DFT results

Within ωB97M-V//ωB97X-D3(BJ), the gas-phase dissociation NHEt → MeCH=NH + H (parent molecule: ethylaminyl radical) (remark: not checked against measurements) is found to have a dissociation energy at 0 K of 1.12 eV. Within DFT-HSE06, interstitial N in HfZrO4 (Pc) (an ordered alloy, in its lowest form at each charge) (remark: the same atoms are lower as another defect; not checked against measurements) is found to have a defect relaxation volume in charge state -3 at E_F = E_VBM of 12.3 Å3, a ΔV_rel (q = -3, E_F = E_C) of 7.1 Å3, a strain derivative of the defect formation energy, dE_f/dε, for biaxial tension in the (001) plane, q = -3, E_F at the VBM of -105 meV/% and a strain coefficient of the formation energy for uniaxial stress along [100], tension positive, charge state q = -3, E_F = VBM of 14 meV/%. Within TASK on r2SCAN geometries, the prismatic stacking fault on (11-20) in BN (P63mc) (with a shift of 1/2[1-101], repeated every 31 Å) (remark: not checked against measurements) is found to have a calculated band-gap shrinkage of 0.291 eV, a ΔE_VBM (E_VBM minus that of the perfect crystal) of 0.040 eV and a conduction band offset relative to the perfect crystal (positive upward) of -0.251 eV. Within ωB97M-V//ωB97X-D3(BJ), loss of SiH3 from gas-phase Si(SiH3)Cl3⁺ to form SiCl3⁺ (remark: not checked against measurements) is found to have an energy of dissociation at 0 K of 1.37 eV. A surface Al atom (bonded to F and 4 O, and to N of the adsorbate; 1.7 Å below the adsorbate-free surface's top heavy atom) beside intact adsorbed HNMe2 on amorphous Al2O3 with a surface fluorine density of 7.2 nm⁻² (surface coverage 0.90 nm⁻²) was studied in PBEsol ΔSCF on r2SCAN+rVV10 geometries (remark: its lab check passed, but had no case like this; one small patch, and a learned potential made the glass; the surface is metastable, as it has a lower form; its calibration, in a metal, may not carry over), where its Al 2p3/2 binding energy (referenced to the vacuum level of the adsorbate-free surface, calibrated to one measured line) equals 81.27 eV. antipolar orthorhombic (Pbca) ZrO2 co-doped with 12.5 cat.% Y and 12.5 cat.% Nb (stress-free, Zr24Y4Nb4O64 SQS supercell, one configuration) was studied in HSE06 on r2SCAN+rVV10 geometries (remark: not checked against measurements), where its calculated energy gap (counting any defect levels) equals 4.48 eV. Within PBEsol on r2SCAN geometries, the γ-line for a rigid shift of 1/2[1-11] on the (110) plane of tungsten (W) (Im-3m) (2% in-plane biaxial tension (strain)) (remark: not checked against measurements) is found to have an unstable stacking fault energy γ_usf with relaxation only normal to the slip plane of 1833 mJ/m². A C atom (bonded to 3 C and La; one of 3 alike) of intact adsorbed La(iPrCp)3 on α-cristobalite SiO2(101) slab with single (Q3) silanols at a coverage of 4.9 nm⁻² (surface coverage 0.61 nm⁻²) was studied in r2SCAN on r2SCAN+rVV10 geometries, where its Bader charge on C in the ground state equals -0.16 e and its initial-state C 1s CLS range over like atoms (max − min) equals 0.20 eV. one Sc atom on a free-standing 1H-NbS2 monolayer with a top-bottom S vacancy pair at the closest possible separation was studied in rev-vdW-DF2 (remark: the same calculation in r2SCAN+rVV10 missed its lab check), where its relative energy of the permeation transition state (reference: isolated atom) equals -4.32 eV, its transition-state energy for passing through the sheet, relative to bulk Sc equals -0.20 eV and its E_TS for penetration vs. adatom on the pristine sheet equals 2.57 eV. Within PBEsol (partly with r2SCAN force constants) + T-matrix and Boltzmann transport, the point defect Sn_Si in β-silicon nitride (P63/m) (defect conc. 1E20/cm³, charge 0) (remark: the same calculation in r2SCAN missed its lab check; this method makes the pure crystal's conductivity far too high) is found to have an average phonon-defect scattering rate at 2 THz due to the mass difference only of 2.2 ns⁻¹, an average phonon-defect scattering rate at 3 THz due to the mass difference only of 20 ns⁻¹, an average phonon-defect scattering rate at 4 THz due to the mass difference only of 85 ns⁻¹, an average phonon-defect scattering rate at 6 THz due to the mass difference only of 160 ns⁻¹, an average phonon-defect scattering rate at 8 THz due to the mass difference only of 80 ns⁻¹ and an average phonon-defect scattering rate at 12 THz due to the mass difference only of 61 ns⁻¹. the Si-Ge bond-breaking step in wet etching of SiGe (modeled by the SiH(SiH3)2-GeH3 cluster) by liquid water (3 additional explicit water molecules, pure water, direct pathway without an adduct) was studied in ωB97M-V/SMD//B3LYP-D4 (remark: this method missed its lab check; ωB97M-V's barriers for Ge and SiGe are far above those from measured etch rates), where its in vacuo electronic energy contribution to the free energy of activation at 25 °C equals 130.5 kJ/mol, its continuum solvation term of the activation Gibbs energy ΔG‡ at 25 °C equals -35.3 kJ/mol, its zero-point energy contribution to the Gibbs free energy of activation at 25 °C equals -3.1 kJ/mol, its finite-temperature enthalpy correction to the Gibbs free energy barrier (without ZPVE) at 25 °C equals 1.2 kJ/mol and its entropic component of the activation free energy (−TΔS, 25 °C) equals 40.3 kJ/mol. Within rev-vdW-DF2, the process 1/2 Mo2Cl10 (solid) → MoCl5 (gas) (molecular crystal, sp. gr. C2/m, Z(primitive) = 3) (remark: this method missed its lab check on differences between like compounds; the crystal's electronic state is unsure; this functional's sublimation energies depend on the pseudopotentials) is found to have a static sublimation energy without vibrational contributions of 100.3 kJ/mol and a heat of sublimation at 298 K of 95.6 kJ/mol.